A surface O atom (bonded to 3 Hf, and to Ni of the adsorbate; 1.2 Å below the adsorbate-free surface's top heavy atom) beside the adsorbed product of the step Ni(CO)4 → Ni(CO)3* + CO on HfO2(-111) (monoclinic, hydroxylated, 2.3 terminal OH nm⁻² + 2.3 bridging OH nm⁻²) (adsorption density 0.76 nm⁻²) was studied in HSE06 ΔSCF on r2SCAN+rVV10 geometries (remark: its lab check passed, but had no case like this; the product may have lower forms), where its EB(O 1s) (adsorbate-free surface E_vac = 0, calibrated to one experimental line) equals 535.52 eV and its O 1s core-level shift with respect to the substrate line equals 0.32 eV.
Within PBEsol ΔSCF on r2SCAN+rVV10 geometries, a surface O atom (bonded to H and 2 Zr; donating an H bond to S; 0.1 Å above the adsorbate-free surface's top heavy atom) beside reacted MeSH (split into CH3S (on Zr) and H (on O)) on clean monoclinic ZrO2(-111) slab (adsorption density 0.75 nm⁻²) (remark: its lab check passed, but had no case like this; other products may be lower) is found to have an EB(O 1s) (adsorbate-free surface E_vac = 0, calibrated to one experimental line) of 536.53 eV and an O 1s core-level shift with respect to the substrate line of 1.19 eV.
An O atom (in C4H13N2OSi; bonded to H and Si; accepting an H bond from O, donating an H bond to O) of the adsorbed product of the step O-SiH(NMe2)2* + H2O2 → O-Si(NMe2)2(OH)* + H2O (earlier: SiH(NMe2)3 binds at O-H and loses NMe2 as HNMe2) on α-cristobalite SiO2(101) with 4.9 Q³ silanols/nm² (adsorption density 0.61 nm⁻²) was studied in HSE06 ΔSCF on r2SCAN+rVV10 geometries (remark: its lab check passed, but had no case like this; the product may have lower forms), where its EB(O 1s) (adsorbate-free surface E_vac = 0, calibrated to one experimental line) equals 538.51 eV and its O 1s core-level shift with respect to the substrate line equals 0.56 eV.
Within PBEsol ΔSCF on r2SCAN+rVV10 geometries, an O atom (in C2H3O2; bonded to C, and to Al of the surface; accepting an H bond from O; one of 2 alike) of reacted acetic acid (split into C2H3O2 (on Al) and H (on O)) on bare α-Al2O3 (1-102) substrate (adsorption density 0.82 nm⁻²) (remark: other products may be lower) is found to have an EB(O 1s) (adsorbate-free surface E_vac = 0, calibrated to one experimental line) of 537.80 eV and an O 1s core-level shift with respect to the substrate line of 1.68 eV.
Within HSE06 ΔSCF on r2SCAN+rVV10 geometries, a surface O atom (bonded to O and 2 Zn; 2.2 Å below the adsorbate-free surface's top heavy atom; one of 2 alike) beside reacted F2 (split into 2 × F (on Zn)) on wurtzite ZnO(10-10) bearing 11.9 F per nm² after fluorination (adsorption density 0.75 nm⁻²) (remark: its lab check passed, but had no case like this; the surface is metastable, as it has a lower form; other products may be lower; less sure, as electrons probably drifted into a level that the hole pulls down) is found to have an EB(O 1s) (adsorbate-free surface E_vac = 0, calibrated to one experimental line) of 538.85 eV and an O 1s core-level shift with respect to the substrate line of 1.61 eV.
Within PBEsol ΔSCF on r2SCAN+rVV10 geometries, a surface O atom (bonded to H and 3 La, and to Zr of the adsorbate; donating an H bond to N; 0.1 Å below the adsorbate-free surface's top heavy atom) beside the adsorbed product of the step O-H* + Zr(NMe2)4 → O-Zr(NMe2)3* + HNMe2 on hydroxyl-terminated hexagonal La2O3(0001) with a surface OH density of 10.0 nm⁻² (adsorption density 0.83 nm⁻²) (remark: its lab check passed, but had no case like this; one of several forms of this termination; the surface is metastable, as it has a lower form; the product may have lower forms; a little less sure, as it converged slowly) is found to have an EB(O 1s) (adsorbate-free surface E_vac = 0, calibrated to one experimental line) of 534.13 eV.
A surface O atom (bonded to H and 2 Ti; 1.3 Å below the adsorbate-free surface's top heavy atom) beside intact adsorbed SiHCl3 on hydroxylated (001) surface of anatase TiO2 with 4.7 terminal OH groups per nm² (adsorption density 0.78 nm⁻²) was studied in PBEsol ΔSCF on r2SCAN+rVV10 geometries (remark: its lab check passed, but had no case like this; the real surface's full reconstruction is left out), where its EB(O 1s) (adsorbate-free surface E_vac = 0, calibrated to one experimental line) equals 536.91 eV and its O 1s core-level shift with respect to the substrate line equals 1.23 eV.